Calculated properties

DFT (r2SCAN) predicts that V substituting for Ti (site 3 of 3) in Ti4Nb3Al9 (P4/mmm) (1 in 8) has a density of states within about 0.4 eV of the Fermi level of 0.600 states/eV per atom.
PET-MAD-S 1.6 (machine-learned potential) gives fcc rhodium(111) surface (4.4 Å thick) a surface energy of 2.44 J/m².
DFT-PBE gives AlFe3Co2Ni2 (I4mm) a density of states within about 0.4 eV of the Fermi level of 0.939 states/eV per atom, a spin polarisation near the Fermi level of -60.96 % and a largest spin moment on one atom of 2.773 μB.
DFT-PBEsol predicts that HfTa$_2$C$_3$ (Cmcm, no. 63) (remark: doubtful) has a density of states within about 0.4 eV of the Fermi level of 0.283 states/eV per atom.
DFT (LDA) gives the (101) surface of Ni2TlS2 (I4/mmm) (7.1 Å film) a density of states within about 0.2 eV of the Fermi level of 0.900 states/eV per atom.
DFT-PBE gives TiGeO$_4$(001) surface (P$\bar{4}$2$_1$m, no. 113) (5.9 Å thick) (remark: doubtful: it includes the strain energy of another functional's geometry) a surface energy of 0.82 J/m².
DFT (LDA) predicts that a two-dimensional structure of Zn$_2$NCl (R3m, no. 160) (3-layer) (remark: doubtful: the k-mesh, or the interpolation on it, may be too coarse) has a work function of 4.10 eV.
PET-MAD-S 1.6 (machine-learned potential) gives L10 AgPd an elastic Debye temperature of 254.5 K.
DFT (r2SCAN) gives the (11-20) surface of YGa2 (P6/mmm) (6.3 Å film) (remark: doubtful: it includes the strain energy of another functional's geometry) a surface energy of 1.40 J/m².
DFT-PBEsol predicts that NaBeAs(11$\bar{2}$0) surface (P6$_3$/mmc, no. 194) (3.8 Å thick) has a surface energy of 0.84 J/m².
DFT-PBEsol predicts that the (10-10) surface of wurtzite MgTe (P63mc) (7.9 Å film) has a surface energy of 0.32 J/m².
rev-vdW-DF2 gives MoSeTe (Cm) a computed widest gap near the Fermi level of 0.629 eV and a computed gap between filled and empty levels of 0.629 eV.
rigid-ion Morse (force field) gives MgSn$_2$O$_5$(001) surface (Cmcm, no. 63) (5.1 Å thick) a surface energy of 2.04 J/m².
DFT-PBE predicts that the (110) surface of CoCu2 (Fm-3m) (7.8 Å film) has a surface energy of 1.07 J/m².
PET-MAD-S 1.6 (machine-learned potential) gives the (010) surface plane of TiSi (titanium monosilicide) (Cmmm, no. 65) (8.1 Å thick) a surface energy of 1.28 J/m².
DFT-PBE predicts that the (11-20) surface of CaCuP (P63/mmc) (6.1 Å film) has an ionization energy of 4.13 eV.